crystal  system  method  remark  log10 of the backward rate constant (s⁻¹) at 250 °C
a-Al2O3 with a surface OH coverage of 7.2 per nm²  reaction OctPO3H2 → C8H18O3P* + H* (by O-H scission; OctPO3H2 = octylphosphonic acid), 2.22 nm² slab cell, gas phase at 10 Pa  transition-state theory on HSE06-D3(BJ)//r2SCAN+rVV10  r2SCAN+rVV10 missed its lab check on sticking probabilities; one patch of a glass that a learned potential made; other bonds change too; the slab has a lower form  7.8
methyl-terminated amorphous SiO2 with residual OH (2.8 Si-CH3 and 1.4 OH per nm²), a model of SiOCH  reaction O-H* + Ru(PhEt)(Et-chd) → O-Ru(PhEt)(Et-chd·H)* (Ru(PhEt)(Et-chd) = (1-ethyl-1,4-cyclohexadiene)(ethylbenzene)ruthenium) at a full inhibitor layer of acetic acid (bound by AcOH + OH* → C2H3O2* + H2O; 0.7 per nm²), 1.45 nm² slab cell, gas phase at 10 Pa  transition-state theory on r2SCAN+rVV10  not checked against measurements; one patch of a glass that a learned potential made; the slab may have a lower form; with estimated vibrations  4.8